Calculations on intermetallic Mg13Al16 in I-43m with r2SCAN yield an absorption cross section per unit volume of a small sphere in water from 400 to 700 nm of 4.4 μm²/μm³ and an absorption cross section per unit volume of a small sphere in water from 700 to 1350 nm of 1.4 μm²/μm³. Calculations on the tin vanadium bromide Sn2VBr6 in P2_1/c with r²SCAN+U+rVV10 yield a magnetisation μ_0M of 0.13 T. Calculations on intermetallic Y4RuRh2 in I4/mmm with r2SCAN yield an E_form of -0.58 eV/atom. Calculations on the magnesium iridium germanide MgIrGe in Pnma with r2SCAN yield an elastic modulus c44 of 29.2 GPa, an elastic modulus c55 of 60.2 GPa and an elastic modulus c66 of 42.6 GPa. With r2SCAN, we obtain for intermetallic Ta2IrPd in P4/mmm a real part of the dielectric function at 633 nm of -2.4 and an Im(ε) at 633 nm of 23. With r2SCAN, we obtain for CdCeAsO in P4/nmm an elastic modulus c11 of 145 GPa, an elastic modulus c12 of 35.1 GPa, an elastic modulus c13 of 41.3 GPa, an elastic modulus c33 of 90.7 GPa, an elastic modulus c44 of 26.6 GPa and an elastic modulus c66 of 45.1 GPa. With r2SCAN, we obtain for intermetallic Sr2Rh2Ga in Immm an absorptive part ε_2 of the interband dielectric function averaged from 800 to 2500 nm of 19. Calculations on the calcium rhodium silicide Ca3RhSi3 in Cmcm with r2SCAN yield an E_form of -0.67 eV/atom. With r2SCAN, we obtain for intermetallic NiPt3Cu2 in P4/mmm a largest spin magnetic moment in an atom-centered sphere of 1.08 μ_B. With r²SCAN+rVV10, we obtain for C12H12Cu2O4S4 in P2_1/c an O 2p orbital occupancy per atom of 4.7, a normalized first moment of the occupied O 2p projected density of states about the VBM of -4.86 eV, a S 3p orbital occupancy per atom of 3.9 and a normalized first moment of the occupied S 3p projected density of states about the VBM of -4.46 eV. Calculations on the barium copper platinum oxide Ba3CuPtO6 in C2/c with r²SCAN+U yield an average atomic basin volume of barium from Bader analysis of 22.9 Å³, an average atomic basin volume of copper from Bader analysis of 12.0 Å³, an average atomic basin volume of platinum from Bader analysis of 12.3 Å³ and an average atomic basin volume of oxygen from Bader analysis of 13.3 Å³. With r2SCAN, we obtain for the scandium zirconium silicide Sc3ZrSi8 in Pmm2 a modulus of rigidity of 81.2 GPa, an E-modulus of 192 GPa, a Poisson's ratio ν of 0.18, a mass per unit volume of 3.71 g/cm³, a hydrostatic bulk modulus of 95.1 GPa and a universal elastic anisotropy index of 0.89.